Calculated properties

rev-vdW-DF2 gives PFO adsorbed on Co(0001) a shortest bond from adsorbate O to surface Co of 2.06 Å, a shortest bond from adsorbate P to surface Co of 2.16 Å, a O-P bond length within the adsorbate of 1.54 Å and a P-F bond length within the adsorbate of 1.59 Å.